With r²SCAN, we obtain for Pd₂CoZr (Pm) (remark: the magnetic order is undecided) a magnitude of the spin polarisation of the Fermi-level density of states of 24 %.